Relaxed structures from a DFT study of these cases:
- bulk wurtzite Al0.67Sc0.33N; ordered alloy with zigzag chains of the rarer cation, stress-free
- bulk rock-salt TiN; stress-free
- a shorted capacitor of wurtzite Al0.67Sc0.33N (0001) between Ti-ended TiN(111) electrodes; 8 cation planes thick, ordered alloy with zigzag chains of the rarer cation, rock-salt TiN strained to fit the film, single domain

They can include metastable forms, forms that only their symmetry keeps from distorting, and reference structures, such as a clean host or a free molecule. Many lattices were held, and may come from another functional. Learned potentials proposed many of the starting structures, and made any amorphous part.

A periodic stack of film and electrode (14 Al, 36 N, 7 Sc, 3 Si and 16 Ti atoms), relaxed in r2SCAN+rVV10 with its third lattice vector free:
76
Lattice="5.6364 0 0 -2.8182 4.9051 0 -1.405 -1.9343 29.6132" pbc="T T T"
N 2.952 1.841 1.755
N 0.135 3.072 1.757
N -0.145 0.003 2.06
Sc 1.971 0.004 2.267
Al -0.933 1.69 2.447
Al 1.885 3.222 2.448
N -1.016 1.796 4.3
N 1.803 3.114 4.3
N 2.057 0.002 4.426
Sc -0.034 0.002 4.812
Al 2.845 1.674 4.916
Al 0.027 3.235 4.916
N 2.919 1.781 6.78
N 0.102 3.129 6.779
N -0.128 0.001 6.973
Sc 1.969 0.002 7.338
Al -0.941 1.691 7.403
Al 1.877 3.218 7.409
N -1.025 1.804 9.274
N 1.792 3.108 9.285
N 2.055 0.004 9.45
Sc -0.05 0.006 9.756
Al 2.846 1.678 9.916
Al 0.016 3.232 9.918
N -0.138 0.004 11.832
N 2.909 1.77 11.803
N 0.072 3.14 11.808
Sc 1.892 0.014 12.349
Al 1.886 3.271 12.347
Al -0.925 1.63 12.398
N 1.843 3.187 14.208
N -0.937 1.688 14.286
N 2.039 0.018 14.532
Al 0.058 3.208 14.748
Al 2.894 1.729 14.803
Sc -0.035 -0.136 15.234
N -2.601 2.69 16.555
N 0.235 2.926 16.694
N -1.114 0.42 17.058
Si -1.194 2.112 17.41
Si 1.698 2.137 17.533
Si 3.055 -0.343 17.555
Ti -1.045 0.491 19.522
Ti 1.77 0.518 19.554
Ti -2.468 2.959 19.64
Ti 0.332 2.957 19.676
N -1.064 -1.116 20.812
N 1.741 -1.113 20.817
N -2.462 1.321 20.793
N 0.336 1.302 20.809
Ti 0.339 -0.307 22.046
Ti 3.16 -0.311 22.046
Ti 1.748 2.145 22.045
Ti -1.067 2.143 22.052
N -1.07 0.511 23.331
N 1.747 0.509 23.335
N -2.478 2.961 23.316
N 0.341 2.959 23.338
Ti -1.061 -1.132 24.628
Ti 1.738 -1.14 24.631
Ti -2.476 1.335 24.624
Ti 0.333 1.32 24.625
N 3.148 -0.306 25.839
N 0.356 -0.314 25.887
N -1.082 2.132 25.881
N 1.747 2.174 25.854
Ti -1.079 0.483 27.045
Ti 1.764 0.578 27.05
Ti 0.328 2.974 27.031
Ti -2.47 2.961 27.113
N 3.137 -0.15 28.698
N 0.311 1.18 28.67
N -2.243 2.971 29.312
Al 1.388 -0.272 29.523
Al -1.438 1.304 29.528
Sc 1.325 2.969 29.531

A periodic stack of film and electrode (14 Al, 36 N, 7 Sc, 3 Si and 16 Ti atoms), relaxed in r2SCAN+rVV10 with its third lattice vector free:
76
Lattice="5.6364 0 0 -2.8182 4.9051 0 -1.6304 -1.6713 29.852" pbc="T T T"
Si 2.356 1.331 0.121
Si -0.423 3.569 0.14
Si -2.36 4.882 0.191
N 2.916 1.792 1.735
N 0.112 3.098 1.743
N 5.426 0 1.954
Sc 1.892 -0.001 2.437
Al -0.965 1.666 2.384
Al 1.863 3.232 2.389
N -1.068 1.788 4.256
N 1.753 3.119 4.26
N 1.972 0 4.555
Sc -0.124 0.002 4.902
Al 2.798 1.696 4.945
Al -0.021 3.21 4.943
N 2.889 1.799 6.805
N 0.07 3.107 6.804
N -0.189 0.001 6.994
Sc 1.918 0 7.356
Al -0.979 1.684 7.466
Al 1.839 3.223 7.466
N -1.051 1.781 9.325
N 1.767 3.125 9.325
N 2.001 0.001 9.465
Sc -0.081 0.001 9.904
Al 2.804 1.676 9.958
Al -0.015 3.231 9.959
N 2.876 1.774 11.822
N 0.058 3.132 11.822
N -0.165 0.001 12.014
Sc 1.925 0.001 12.436
Al -0.981 1.689 12.466
Al 1.837 3.218 12.466
N -1.064 1.796 14.328
N 1.755 3.113 14.328
N 2.008 0.002 14.544
Sc -0.104 0.002 14.889
Al 2.806 1.692 14.994
Al -0.012 3.217 14.994
N 2.88 1.809 16.865
N 0.061 3.103 16.865
N -0.23 0.005 16.95
Sc 1.879 0.004 17.452
Al -0.978 1.66 17.503
Al 1.84 3.254 17.501
Ti -0.885 -0.004 20.012
Ti -2.346 2.438 20.061
Ti 0.485 2.475 20.064
Ti 1.905 0.003 20.22
N -2.304 0.823 21.284
N 0.481 0.836 21.285
N -0.928 3.259 21.292
N 1.898 3.28 21.277
Ti 0.48 -0.81 22.526
Ti 3.316 -0.813 22.525
Ti -0.919 1.642 22.528
Ti 1.901 1.651 22.536
N -0.918 0.008 23.816
N 1.899 0.007 23.816
N -2.328 2.457 23.82
N 0.49 2.456 23.812
Ti -2.332 0.796 25.119
Ti 0.491 0.814 25.123
Ti -3.747 3.276 25.109
Ti -0.914 3.281 25.106
N 0.49 -0.802 26.333
N -0.904 1.642 26.343
N 3.312 -0.828 26.361
N 1.878 1.652 26.359
Ti -2.31 2.458 27.458
Ti -0.927 0.025 27.568
Ti 1.914 0.031 27.56
Ti 0.463 2.492 27.695
N -2.33 0.787 28.772
N 0.51 0.847 28.812
N -1.198 3.239 29.161
